DFT results

Zn3B2Ge3C2 (P-6m2), same cell size and shape as Hg3B2Ge3C2; PBE; mean distance to the nearest neighbour 2.149 Å; mean distance from the Zn site to its first shell of neighbours 3.245 Å
BaCaTi2O6 (P4mm), +2% strain along [110], no Poisson relaxation; PBE; mean distance to the nearest neighbour 2.039 Å; shortest distance from Ca to its first shell of neighbours 2.481 Å; longest distance from Ca to its first shell of neighbours 2.846 Å